crystal	system	functional	remark	result
bare (001) surface of C54-TiSi2	surface Ti atom (bonded to 7 Si, and to O and C of the adsorbate; 0.1 Å above the adsorbate-free surface's top heavy atom) beside intact adsorbed CoCp(CO)2, adsorbed at an areal density of 0.64/nm²	r2SCAN ΔSCF on r2SCAN+rVV10 geometries	its lab check passed, but had no case like this; the thin slab distorts; the surface is metastable, as it has a lower form; at best metastable, as a reacted form is lower; a bond of the surface opens	core-level Ti 2p3/2 binding-energy shift (relative to the substrate's own line) 0.68 eV; initial-state part of the Ti 2p3/2 shift (relative to the substrate's own line) 0.92 eV; final-state (screening) part of the Ti 2p3/2 shift (relative to the substrate's own line) -0.24 eV
clean (100) surface of TiN	surface Ti atom (bonded to H and 5 N; 0.1 Å above the adsorbate-free surface's top heavy atom) beside reacted HBr (split into Br (on Ti) and H (on Ti)), adsorbed at an areal density of 0.86/nm²	r2SCAN ΔSCF on r2SCAN+rVV10 geometries	its lab check passed, but had no case like this; other products may be lower	core-level Ti 2p3/2 binding-energy shift (relative to the substrate's own line) 0.29 eV; initial-state part of the Ti 2p3/2 shift (relative to the substrate's own line) 0.21 eV; final-state (screening) part of the Ti 2p3/2 shift (relative to the substrate's own line) 0.08 eV
clean anatase TiO2(101)	surface Ti atom (bonded to 5 O, and to Br of the adsorbate; 0.5 Å below the adsorbate-free surface's top heavy atom) beside reacted HBr (split into Br (on Ti) and H (on O)), adsorbed at an areal density of 0.86/nm²	HSE06 ΔSCF on r2SCAN+rVV10 geometries	its lab check passed, but had no case like this; other products may be lower; less sure for a transition metal in a compound	core-level Ti 2p3/2 binding-energy shift (relative to the substrate's own line) -0.19 eV
bare CoSi2(111) slab whose topmost trilayer is Si–Co–Si	Ti atom (bonded to 4 Cl, and to Co and 2 Si of the surface) of intact adsorbed TiCl4, adsorbed at an areal density of 0.91/nm²	RPBE ΔSCF on r2SCAN+rVV10 geometries	not checked against measurements; at best metastable, as a reacted form is lower; less sure for a transition metal in a compound	core-level Ti 2p3/2 binding-energy shift (relative to Ti bonded to 4 Cl in gaseous TiCl4, after adding the adsorbate-free surface's work function) -4.33 eV
non-crystalline Al2O3 carrying 7.2 OH per nm² of surface	Ti atom (bonded to 4 Br, and to 2 O of the surface) of intact adsorbed TiBr4, adsorbed at an areal density of 0.90/nm²	HSE06 ΔSCF on r2SCAN+rVV10 geometries	not checked against measurements; one small patch, and a learned potential made the glass; the surface is metastable, as it has a lower form; partly dissociated, with a bond stretched by over 18%; a bond of the surface opens; less sure, as electrons probably drifted into a level that the hole pulls down; less sure for a transition metal in a compound	core-level Ti 2p3/2 binding-energy shift (relative to Ti bonded to 4 Br in gaseous TiBr4) -1.36 eV